Simulation summary

bare Ru(0001) versus methylated amorphous SiO2 (a model of SiOCH), with 2.8 Si-CH3 and 1.4 OH per nm², initial uptake of tricarbonyl(trimethylenemethane)ruthenium after the inhibitor acetylacetone (enol) (100 Pa; a layer with a one-molecule gap in each cell wherever it stays), precursor at 10 Pa by transition-state theory on r²SCAN+rVV10 (no better than guessing on published processes) (remark: this method missed its lab check on sticking probabilities; first steps on ideal surfaces, not a film's selectivity; one patch of a glass that a learned potential made; the slab may have a lower form; this approach missed its lab check on selectivity; uptake on Ru(0001) is rough; uptake on SiOCH may be too low) -> base-10 logarithm of the uptake rate on Ru(0001) relative to SiOCH at 150 °C 11.0